DFT results

(110)-oriented ZrGeO$_4$ surface (I4$_1$/amd, no. 141), 7.1 Å film | HSE06 | ionization potential 8.79 eV